Simulation summary

r2SCAN+rVV10 run on Li3Ru2F12 (Cmm2, orthorhombic) finished: calculated band-gap energy = 0.00 eV
r2SCAN run on distorted perovskite CaHfS3 finished: volumetric mass density = 4.78 g/cm^3, formation energy ΔEcp relative to the most competing phases = 30 meV/atom, cohesive energy = 5.50 eV/atom
r2SCAN run on MgFeCo2 (Fm-3m, cubic) finished: formation enthalpy = 0.09 eV/atom
r2SCAN run on CaAgSb (Pnma, orthorhombic) finished: formation enthalpy = -0.80 eV/atom